According to r2SCAN+rVV10, the reaction P=O + HF → P(F)-OH of one molecule with one P=O bond in phosphorus-doped oxide (PSG) with 1 P per 8 Si (Si32P4O74 cell) (at one representative 1.45 Å bond, attacked P with P–O bond lengths of 1.45, 1.55, 1.55 and 1.59 Å, double-bonded O bound to 1 P) (remark: the glass is a bond-switching model) has a ZPE correction to the energy of the unreacted molecule next to the bond (relative to the free gas and bare glass) of 0.07 eV, a ΔZPE‡ relative to the separated gas molecule and glass host of 0.05 eV and a zero-point energy correction to the reaction energy (relative to the free gas and the empty glass) of 0.13 eV.
At the r2SCAN+rVV10 level, the reaction Si-O + H2O → Si-OH + H-O of one molecule with one Si-O bond in amorphous ZrSiO4 (at one 1.67 Å bond picked as typical, with the attacked Si bonded to 4 O, and the leaving O to 1 Si and 2 Zr at angles of 126° and 129° to the bond) (remark: a learned potential made the glass; other bonds change too) shows a ZPE correction to the energy of the unreacted molecule next to the bond (relative to the free gas and bare glass) of 0.14 eV.
At the r2SCAN+rVV10 level, the reaction Si-CH3 + NH3 → Si-NH2 + CH4 of one molecule with one Si-CH3 bond in organosilicate glass (SiCOH) with CH3/Si = 2/3 (Si27C18O45H54 model) (for one representative 1.84 Å Si–C bond, attacked Si coordinated by 3 O and 1 C, leaving C by 3 H and 1 Si, at 109°, 110° and 113° to the breaking bond) (remark: the glass is a bond-switching model) shows a ZPE correction to the energy of the unreacted molecule next to the bond (relative to the free gas and bare glass) of 0.06 eV, a ΔZPE‡ relative to the separated gas molecule and glass host of -0.04 eV and a ZPE of products minus ZPE of reactants (free gas and empty glass as reactants, by-product removed to the gas phase) of 0.00 eV.
At the r2SCAN+rVV10 level, the reaction Si-O + HCl → Si-Cl + H-O of one molecule with one Si-O bond in a-SiO2 (1 OH per 6 Si, Si36O75H6 supercell) (single typical site: bond length 1.64 Å, Si under attack with 4 O neighbors, departing O with 2 Si neighbors and a bond angle of 132°) (remark: the glass is a bond-switching model; includes a lasting rearrangement of the glass) shows a ZPE correction to the energy of the unreacted molecule next to the bond (relative to the free gas and bare glass) of 0.04 eV and a zero-point energy correction to the reaction energy (relative to the free gas and the empty glass) of 0.14 eV.
At the r2SCAN+rVV10 level, the reaction Si-N + NH3 → Si-NH2 + H-N of one molecule with one Si-N bond in a-Si2N2O (single reaction site picked for a low TS: breaking bond 1.79 Å, first shell of attacked Si 4 N, first shell of leaving N 3 Si, angles to the bond at leaving atom 93° and 156°) (remark: a learned potential made the glass) shows a ZPE correction to the energy of the unreacted molecule next to the bond (relative to the free gas and bare glass) of 0.16 eV, a ΔZPE‡ relative to the separated gas molecule and glass host of 0.04 eV and a zero-point energy correction to the reaction energy (relative to the free gas and the empty glass) of 0.11 eV.
According to r2SCAN+rVV10, the reaction Si-CH3 + HCl → Si-Cl + CH4 of one molecule with one Si-CH3 bond in Si22C22O33H66 model of organosilicate glass (SiCOH) with a methyl-to-silicon ratio of 1 (a single 1.85 Å bond, picked for its low TS energy, between the attacked Si (bound to 2 O, 2 C) and the leaving C (bound to 3 H, 1 Si, angles to the bond 111°, 111°, 113°)) (remark: the glass is a bond-switching model) has a ZPE correction to the energy of the unreacted molecule next to the bond (relative to the free gas and bare glass) of 0.07 eV, a ΔZPE‡ relative to the separated gas molecule and glass host of 0.07 eV and a ZPE of products minus ZPE of reactants (free gas and empty glass as reactants, by-product removed to the gas phase) of 0.08 eV.
According to r2SCAN+rVV10, the reaction Si-C + H2O → Si-OH + H-C of one molecule with one Si-C bond in hydrogenated amorphous silicon carbon nitride (SiCN:H) with 21 at.% H (model composition Si46N32C26H28) (at one 1.92 Å bond picked for a low transition state, with the attacked Si bonded to 1 H, 1 N and 2 C, and the leaving C to 1 H and 3 Si at angles of 97°, 112° and 133° to the bond) (remark: the glass is a bond-switching model; this glass's gap and easiest reactions may be those of defects) has a ZPE correction to the energy of the unreacted molecule next to the bond (relative to the free gas and bare glass) of 0.09 eV and a zero-point energy correction to the reaction energy (relative to the free gas and the empty glass) of 0.14 eV.
At the r2SCAN+rVV10 level, the reaction Si-C + NH3 → Si-NH2 + H-C of one molecule with one Si-C bond in hydrogenated amorphous silicon carbon nitride (SiCN:H) with 39 at.% H (model composition Si36N22C28H54) (a single 1.96 Å bond, picked for its low TS energy, between the attacked Si (bound to 1 N, 3 C) and the leaving C (bound to 1 H, 3 Si, angles to the bond 102°, 111°, 121°)) (remark: the glass is a bond-switching model) shows a ZPE correction to the energy of the unreacted molecule next to the bond (relative to the free gas and bare glass) of 0.07 eV, a ΔZPE‡ relative to the separated gas molecule and glass host of 0.10 eV and a zero-point energy correction to the reaction energy (relative to the free gas and the empty glass) of 0.09 eV.
According to r2SCAN+rVV10, the reaction Si-Si + NH3 → Si-NH2 + H-Si of one molecule with one Si-Si bond in a-Si:H (10% H, H12Si108 cell) (attack on Si with 4 Si neighbours at one 2.49 Å bond chosen for a low-lying transition state, the departing Si having 4 Si neighbours at 82°, 111° and 132° to the bond) (remark: a learned potential made the glass; some cells of the glass have a lower form) has a ZPE correction to the energy of the unreacted molecule next to the bond (relative to the free gas and bare glass) of 0.06 eV and a zero-point energy correction to the reaction energy (relative to the free gas and the empty glass) of -0.02 eV.
At the r2SCAN+rVV10 level, the reaction Si-C + H2 → Si-H + H-C of one molecule with one Si-C bond in amorphous SiOCN containing 11 atomic percent hydrogen (modeled as Si40O40N18C10H14) (at one 1.98 Å bond picked for a low transition state, with the attacked Si bonded to 2 O, 1 N and 1 C, and the leaving C to 2 H and 2 Si at angles of 97°, 109° and 140° to the bond) (remark: the glass is a bond-switching model) shows a ZPE correction to the energy of the unreacted molecule next to the bond (relative to the free gas and bare glass) of 0.08 eV and a zero-point energy correction to the reaction energy (relative to the free gas and the empty glass) of 0.28 eV.
According to r2SCAN+rVV10, the reaction Si-CH3 + HCl → Si-Cl + CH4 of one molecule with one Si-CH3 bond in hydrogenated amorphous silicon carbide (a-SiC:H, 42 at.% H, Si40C44H60 cell) (single typical site, bond length 1.89 Å, first shell of target Si: 4 C, of leaving C: 3 H and 1 Si, angles to the bond at C: 111°, 111°, 112°) (remark: the glass is a bond-switching model) has a ZPE correction to the energy of the unreacted molecule next to the bond (relative to the free gas and bare glass) of 0.07 eV, a ΔZPE‡ relative to the separated gas molecule and glass host of 0.04 eV and a ZPE of products minus ZPE of reactants (free gas and empty glass as reactants, by-product removed to the gas phase) of 0.08 eV.
At the r2SCAN+rVV10 level, the reaction Al-O + H2O → Al-OH + H-O of one molecule with one Al-O bond in a-Al3O3N (one typical 1.79 Å Al–O bond, bonded neighbours: 2 O and 2 N for the target Al, 3 Al for the outgoing O, whose back-bonds lie at 89° and 131° to the bond) (remark: a learned potential made the glass; other bonds change too) shows a ZPE correction to the energy of the unreacted molecule next to the bond (relative to the free gas and bare glass) of 0.13 eV.
According to r2SCAN+rVV10, the reaction Si-O + H2O → Si-OH + H-O of one molecule with one Si-O bond in amorphous SiO2 of ordinary density, built by bond switching (at one 1.62 Å bond picked as typical, with the attacked Si bonded to 4 O, and the leaving O to 2 Si at an angle of 157° to the bond) (remark: the glass is a bond-switching model) has a ZPE correction to the energy of the unreacted molecule next to the bond (relative to the free gas and bare glass) of 0.09 eV and a zero-point energy correction to the reaction energy (relative to the free gas and the empty glass) of 0.14 eV.
At the r2SCAN+rVV10 level, the reaction Si-N + NH3 → Si-NH2 + H-N of one molecule with one Si-N bond in amorphous SiBCN containing 8 atomic percent hydrogen (modeled as Si28B24N54C8H10) (at a typical 1.75 Å bond making Si–N–Si angles of 99° and 125°, target Si bonded to 4 N, leaving N to 3 Si) (remark: the glass is a bond-switching model; this glass's gap and easiest reactions may be those of defects) shows a ZPE correction to the energy of the unreacted molecule next to the bond (relative to the free gas and bare glass) of 0.05 eV.
At the r2SCAN+rVV10 level, the reaction Zr-O + NH3 → Zr-NH2 + H-O of one molecule with one Zr-O bond in a-ZrO2 (at one 2.18 Å bond picked for a low product, with the attacked Zr bonded to 6 O, and the leaving O to 4 Zr at angles of 100°, 103° and 106° to the bond) (remark: a learned potential made the glass; other bonds change too) shows a ZPE correction to the energy of the unreacted molecule next to the bond (relative to the free gas and bare glass) of 0.13 eV.
According to r2SCAN+rVV10, the reaction Si-O + HBr → Si-Br + H-O of one molecule with one Si-O bond in OSG network (SiCOH) of composition Si32C16O48H32 whose bridging units are 25% CH2 (single typical site: bond length 1.62 Å, Si under attack with 4 O neighbors, departing O with 2 Si neighbors and a bond angle of 144°) (remark: the glass is a bond-switching model) has a ZPE correction to the energy of the unreacted molecule next to the bond (relative to the free gas and bare glass) of 0.05 eV.
According to r2SCAN+rVV10, the reaction Si-C + NH3 → Si-NH2 + H-C of one molecule with one Si-C bond in hydrogen-free silicon oxycarbide glass with 9 atomic percent carbon (simulated as Si42C10O64) (at one 1.96 Å bond picked for a low product, with the attacked Si bonded to 3 O and 1 C, and the leaving C to 4 Si at angles of 105°, 106° and 127° to the bond) (remark: the glass is a bond-switching model; other bonds change too) has a ZPE correction to the energy of the unreacted molecule next to the bond (relative to the free gas and bare glass) of 0.17 eV.
At the r2SCAN+rVV10 level, the reaction Hf-N + NH3 → Hf-NH2 + H-N of one molecule with one Hf-N bond in a-Hf2Si2O5N2 (at one 2.01 Å bond picked for a low transition state and for a low product, with the attacked Hf bonded to 4 O and 2 N, and the leaving N to 2 Si and 1 Hf at angles of 121° and 138° to the bond) (remark: a learned potential made the glass; other bonds change too) shows a ZPE correction to the energy of the unreacted molecule next to the bond (relative to the free gas and bare glass) of 0.13 eV.